Simulation summary

HSE06 predicts that the Hf_Al–Ge_Al center in w-aluminium nitride (charge -1, spin 1/2, about Cs symmetry, nucleus: N with 3 Al at 1.86 to 1.89 Å and 1 Hf at 2.11 Å, 2.11 Å from the atom with the most spin, mean of 2 alike) has a ¹⁴N A-tensor eigenvalue of smallest magnitude of 0.03 MHz, a ¹⁴N principal hyperfine coupling constant (middle by magnitude) of 0.32 MHz, a ¹⁴N HFC tensor principal value of greatest magnitude of 4.56 MHz and a core-polarization correction to the ¹⁴N Fermi-contact hyperfine coupling of -0.91 MHz.